Computed values

When amorphous Si50Al32Zr18 oxide is calculated with r2SCAN with HSE06's shift (remark: a learned potential made the glass), the calculated Tauc gap energy ET is 5.74 eV and the refractive index at 633 nm is 1.664.
We ran r2SCAN with HSE06's shift on amorphous Hf75Al25 oxynitride with 10% N (remark: a learned potential made the glass) and found that its calculated Tauc gap energy ET is 4.54 eV and its refractive index at 633 nm is 2.087.